First-principles data

According to DFT-PBE, Pd incorporated on the Pt sublattice in trigonal platinum dibismuthide (P31m) (1 of 9 replaced) (remark: doubtful: the average over energy may be far from the value at the Fermi level itself, and can even change the other way) has a density of states within about 0.4 eV of the Fermi level of 0.436 states/eV per atom.
According to LAK, Hf substituting for Th in ThB6 (Pm-3m) (1 in 4) has a density of states within about 0.4 eV of the Fermi level of 0.228 states/eV per atom.
According to BLYP, monoclinic Ru3IrO8 (P2/m) has a density of states within about 0.4 eV of the Fermi level of 0.531 states/eV per atom.
At the DFT-r2SCAN level, a neutral vanadium antisite on the Nb site in trigonal VTaNbC3 (P3m1) (24 atoms per supercell) shows a density of states within about 0.4 eV of the Fermi level of 0.412 states/eV per atom.
According to WC, tetragonal Cu3Al (P4/mmm) has a density of states within about 0.4 eV of the Fermi level of 0.310 states/eV per atom.
According to MS2, cubic LiGa3 (Pm-3m) has a density of states within about 0.4 eV of the Fermi level of 0.303 states/eV per atom.
At the WC level, rhombohedral RhPt (R-3m) shows a density of states within about 0.4 eV of the Fermi level of 1.551 states/eV per atom.
According to revPBE+D3(BJ), B incorporated on the C sublattice in triclinic CuC2N2S2 (P-1) (dopant: B, 25%) (remark: doubtful: the average over energy may be far from the value at the Fermi level itself, and can even change the other way) has a density of states within about 0.4 eV of the Fermi level of 0.333 states/eV per atom.
According to DFT-r2SCAN, NbNiSi (F-43m) (remark: doubtful) has a density of states within about 0.4 eV of the Fermi level of 0.793 states/eV per atom.
According to DFT-PBE, NiIn2O4 (Fd-3m) has a density of states within about 0.4 eV of the Fermi level of 0.420 states/eV per atom, a spin polarisation near the Fermi level of -99.25 % and a largest spin moment on one atom of 1.608 μB.
At the DFT-PBEsol level, P incorporated on the C sublattice (next to 1 Si and 3 V) in trigonal VSiC2 (P3m1) (dopant: P, 12.5%) shows a density of states within about 0.4 eV of the Fermi level of 0.517 states/eV per atom, a net spin moment of the cell of 0.001 μB and a largest spin moment on one atom of 0.001 μB.
According to r2SCAN+D3(BJ), Ga incorporated on the Al sublattice (next to 9 Al and 5 Ru) in tetragonal Ru2Al3 (I4/mmm) (1 of 27 replaced) has a density of states within about 0.4 eV of the Fermi level of 0.279 states/eV per atom.
At the PBE+D3(BJ) level, Sc incorporated on the Ta sublattice in trigonal TaWS4 (P-3m1) (1 of 6 replaced) shows a density of states within about 0.4 eV of the Fermi level of 0.289 states/eV per atom.
According to DFT-r2SCAN, trigonal InAsCrO6 (P312) has a density of states within about 0.4 eV of the Fermi level of 0.304 states/eV per atom, a spin polarisation near the Fermi level of 99.72 % and a largest spin moment on one atom of 2.386 μB.
At the DFT (LDA) level, Cu incorporated on the Au sublattice in cubic Nb3Au (Pm-3n) (1 of 8 replaced) shows a density of states within about 0.4 eV of the Fermi level of 1.154 states/eV per atom.
At the GFN1-xTB (tight binding) level, GeSi5C5Sn (P3m1) shows a density of states within about 0.4 eV of the Fermi level of 0.076 states/eV per atom, a shear modulus (Hill average) of 87.67 GPa, a Young's modulus (Hill average) of 222.4 GPa, an elastic constant C11 of 290.5 GPa, an elastic constant C12 of 77.42 GPa and an elastic constant C13 of 93.25 GPa.
According to DFT-r2SCAN, Ta incorporated on the vanadium sublattice (next to 4 Si and 10 V) in tetragonal trivanadium silicide (V3Si) (P4_2/mmc) (biaxial ε_∥ = +1.5% on (001), 4.17% Ta) (remark: doubtful) has a density of states within about 0.4 eV of the Fermi level of 1.073 states/eV per atom.
At the DFT-PBE level, Ag substituting for Pt in SrPdPtAs2 (Cmme) (1 in 6) shows a density of states within about 0.4 eV of the Fermi level of 0.451 states/eV per atom.
According to DFT-PBE, trigonal NbSi3C4 (P3m1) (remark: doubtful: the average over energy may be far from the value at the Fermi level itself, and can even change the other way) has a density of states within about 0.4 eV of the Fermi level of 0.255 states/eV per atom.
According to DFT-PBEsol, trigonal ordered W0.25Mo0.75N (P-3m1) has a density of states within about 0.4 eV of the Fermi level of 0.413 states/eV per atom.
According to DFT-PBE, monoclinic MgMo4Al (C2/m) has a density of states within about 0.4 eV of the Fermi level of 0.738 states/eV per atom.
At the DFT-PBEsol level, a neutral vacant Fe site in cubic Co2FeAl (Fm-3m) (32 atoms per supercell) (remark: doubtful: the average over energy may be far from the value at the Fermi level itself, and can even change the other way) shows a density of states within about 0.4 eV of the Fermi level of 0.513 states/eV per atom and a spin polarisation near the Fermi level of -8.96 %.
According to r2SCAN+D3(BJ)-ATM, monoclinic Sn4S5TeSe2 (Cm) has a density of states within about 0.4 eV of the Fermi level of 0.079 states/eV per atom.
According to optB86b-vdW, a sheet of TiMoTe4 has a density of states within about 0.4 eV of the Fermi level of 0.700 states/eV per atom.